With a mean-field microkinetic model on rev-vdW-DF2 (worse than guessing on published processes), we obtain for thermal ALD of HfSi on Si-terminated HfSi(210) (axes b < c < a) from Hf(CH3O)(MeCp)2(CH3), then SiHCl3, then H2 (doses: 10 Pa for 2 s then 100 Pa for 10 s then 100 Pa for 10 s, with 5 s purges) (remark: this model missed its lab check; the model has no sink for the precursor's carbon, so any that stays limits growth; some by-products' volatility is assumed; no growth of HfSi, with solid HfC favoured; that may be false, as this functional puts deposition too far uphill) a net number of Hf atoms deposited per unit area per cycle at 200 °C of 0.00 atoms/nm², a net number of Si atoms deposited per unit area per cycle at 200 °C of 0.00 atoms/nm², a net number of Hf atoms deposited per unit area per cycle at 300 °C of 0.00 atoms/nm² and a net number of Si atoms deposited per unit area per cycle at 300 °C of 0.00 atoms/nm².